Computed values

DFT (r2SCAN) predicts that Cs3IO5 in Cmcm has an electron effective mass m* of 0.66 mₑ.
r2SCAN+rVV10 gives MgIn$_2$Te$_4$ in I$\bar{4}$ an electron effective mass m* of 0.21 mₑ.
DFT (r2SCAN) gives AuSiP in R3m an electron effective mass m* of 0.16 mₑ.
DFT (r2SCAN) predicts that LiGaH$_4$ in Cmcm has an electron effective mass m* of 0.60 mₑ.
r2SCAN+U gives Fe$_3$Cr$_2$V(PO$_4$)$_6$ in P1 an electron effective mass m* of 7.20 mₑ.
r2SCAN+rVV10 predicts that Fr$_2$Te$_5$ in C2/m has an electron effective mass m* of 0.33 mₑ.
r2SCAN+rVV10 predicts that Rb$_2$Y$_2$TiSe$_6$ in C2/m has an electron effective mass m* of 2.20 mₑ.
r2SCAN+rVV10 gives K2ZrBr4Cl2 in C2/m an electron effective mass m* of 2.00 mₑ.
r2SCAN+rVV10 predicts that C6H7IN2S in P-1 has an electron effective mass m* of 2.90 mₑ.
DFT (r2SCAN) predicts that Ho2SiO5 in P21/c has an electron effective mass m* of 0.70 mₑ.
r2SCAN+rVV10 gives C$_2$H$_5$N$_5$ in P2$_1$/c an electron effective mass m* of 1.90 mₑ.
r2SCAN+rVV10 predicts that BaLaCuTe$_2$S in Cmcm has an electron effective mass m* of 0.51 mₑ.
DFT (r2SCAN) gives CaTi$_2$SnO$_6$ in Amm2 an electron effective mass m* of 1.50 mₑ.
r2SCAN+U gives BiMnWO$_6$ in Cc an electron effective mass m* of 2.40 mₑ.
r2SCAN+rVV10 gives (C$_4$H$_{10}$O$_2$N)Cl·H$_2$O in P1 an electron effective mass m* of 10.00 mₑ.
DFT (r2SCAN) predicts that La$_4$NS$_3$Cl$_3$ in P6$_3$mc has an electron effective mass m* of 4.60 mₑ.
DFT (r2SCAN) predicts that CaRbP3O9 in P-6c2 has an electron effective mass m* of 0.54 mₑ.
DFT (r2SCAN) predicts that Cu$_3$OF$_5$ in P$\bar{1}$ has an electron effective mass m* of 6.60 mₑ.
r2SCAN+rVV10 gives Ba$_2$YTaS$_6$ in R$\bar{3}$m an electron effective mass m* of 0.40 mₑ.
DFT (r2SCAN) predicts that Ca$_2$P$_2$O$_7$ in P2$_1$/c has an electron effective mass m* of 0.53 mₑ.
DFT (r2SCAN) gives YRhNpO$_6$ in P$\bar{3}$1c an electron effective mass m* of 4.90 mₑ.
r2SCAN+rVV10 predicts that C8H2Br4S2 in C2/c has an electron effective mass m* of 1.60 mₑ.
r2SCAN+rVV10 predicts that CuPuBr$_6$ in C2/m has an electron effective mass m* of 4.10 mₑ.
DFT (r2SCAN) gives Ba3Gd4O9 in R32 an electron effective mass m* of 0.76 mₑ.
r2SCAN+rVV10 gives C17H13AgClN3S in P-1 an electron effective mass m* of 7.20 mₑ.
r2SCAN+rVV10 predicts that C$_7$H$_6$BrN$_3$O in P$\bar{1}$ has an electron effective mass m* of 3.60 mₑ.
r2SCAN+rVV10 gives RbLiPr$_2$S$_4$ in Cmcm an electron effective mass m* of 0.59 mₑ.
DFT (r2SCAN) gives In$_2$HfF$_{11}$ in Ibam an electron effective mass m* of 29.00 mₑ.
r2SCAN+rVV10 predicts that SrRbCl3 in Pm-3m has an electron effective mass m* of 0.46 mₑ.
r2SCAN+rVV10 gives AgBiPdSe$_3$ in P2$_1$2$_1$2$_1$ an electron effective mass m* of 0.51 mₑ.
r2SCAN+rVV10 gives CdSn$_2$F$_6$·6H$_2$O in P$\bar{1}$ an electron effective mass m* of 0.95 mₑ.
r2SCAN+rVV10 predicts that POCl2F in P21/c has an electron effective mass m* of 1.00 mₑ.